First-principles data

At the GGA-PBEsol level, GaAl2B2N5 in Cm (+3.6% shear strain between [001] and [010]) shows a lowest ω_opt(Γ) (< 0 if imaginary) of 172.9 1/cm.
At the PET-MAD-S 1.6 (machine-learned potential) level, wurtzite-kesterite Ag₂ZnSnS₄ (+1.5% biaxial strain parallel to (001), zero out-of-plane strain) shows a lowest ω_opt(Γ) (< 0 if imaginary) of 31.43 1/cm.
According to r²SCAN, YInGa₂N₄ in P3m1, no. 156 has a lowest ω_opt(Γ) (< 0 if imaginary) of 54.07 1/cm, a direction-averaged lattice contribution to the thermal conductivity at 300 K of 28.39 W/mK, a lattice thermal conductivity κ⊥ (normal to c) at 300 K of 34.91 W/mK, a c-axis component of the lattice thermal conductivity tensor at 300 K of 15.36 W/mK and a mean κ_lat of the monoisotopic crystal at T = 300 K of 29.00 W/mK.
At the GGA-PBEsol level, ScCa2BiO6 in R3 shows a lowest ω_opt(Γ) (< 0 if imaginary) of 169.5 1/cm, an average high-frequency dielectric constant of 4.938, a directionally averaged long-wavelength refractive index of 2.222 and an extraordinary minus ordinary refractive index of -0.029.
According to GGA-PBEsol, Cu₂HgSnSe₂Te₂ in Fmm2, no. 42 (uniaxial [010] strain of +0.5%) has a lowest ω_opt(Γ) (< 0 if imaginary) of 33.31 1/cm.
At the PET-OMat-S (machine-learned potential) level, Ru2Al3 in I4/mmm (-2% uniaxial strain along [100]) shows a lowest ω_opt(Γ) (< 0 if imaginary) of 142.3 1/cm.
At the GGA-PBEsol level, TiMo₃ in Immm, no. 71 shows a lowest ω_opt(Γ) (< 0 if imaginary) of 190.0 1/cm, a total EPC strength λ of 0.305 and an electron MFP at 300 K of 11.43 nm.
According to GGA-PBEsol, K₂HgSiS₂Se₂ in C2, no. 5 has a lowest ω_opt(Γ) (< 0 if imaginary) of 53.47 1/cm, an average high-frequency dielectric constant of 5.964 and a directionally averaged long-wavelength refractive index of 2.442.
At the PET-OMat-S (machine-learned potential) level, Cs4BaSr3Bi4 in I-42m (+0.8% biaxial strain in the (001) plane) shows a lowest ω_opt(Γ) (< 0 if imaginary) of 23.08 1/cm.
According to r2SCAN+rVV10, ZrIr2SSe5 in Cm (at 4.5 GPa) has a lowest ω_opt(Γ) (< 0 if imaginary) of 75.16 1/cm.
At the GGA-PBEsol level, CaHfNi2 in P4/mmm shows a lowest ω_opt(Γ) (< 0 if imaginary) of 94.53 1/cm, a ρab (phonon-limited, 300 K) of 11.20 uOhm cm, a ρph(300 K) along c of 19.45 uOhm cm, a total EPC strength λ of 0.233 and an electron MFP at 300 K of 9.679 nm.
According to GGA-PBEsol, FeCo3Ga4 in P4/mmm has a lowest ω_opt(Γ) (< 0 if imaginary) of 100.4 1/cm.